Simulation summary

aqueous [Al(C2HO4)(H2O)4]²⁺, octahedral, singlet, ligand bound by 2 carboxyl O, protonated at carboxyl O; ligand, in any protonation state: oxalate by B3LYP-D4/C-PCM with no outer waters -> shortest distance from Al to a coordinated carboxyl O atom 1.869 Å, largest distance from Al to a coordinated carboxyl O atom 1.968 Å, shortest Al–O_w bond distance 1.890 Å, longest Al–O(H2O) bond 1.912 Å